First-principles data

Compound, Case, Functional, Remark, Lower limit of the common logarithm of the Ru(0001)-to-HfO2 uptake-rate ratio at 150 °C, "Upper bound on log10 of the uptake-rate ratio, Ru(0001) to HfO2, at 150 °C"
clean Ru(0001) surface versus an a-HfO2 surface with 6.7 OH groups per nm², "initial uptake of bis(ethylcyclopentadienyl)ruthenium after the inhibitor butylphosphonic acid (100 Pa; a layer with a one-molecule gap in each cell wherever it stays), p_precursor = 10 Pa", transition-state theory on r2SCAN+rVV10 (no better than guessing on published processes), "this method missed its lab check on sticking probabilities; first steps on ideal surfaces, not a film's selectivity; one patch of a glass that a learned potential made; the limits are for a further step that takes 1 s or no time; this approach missed its lab check on selectivity; uptake on HfO2 is rough; uptake on Ru(0001) is rough", -19.6, -4.2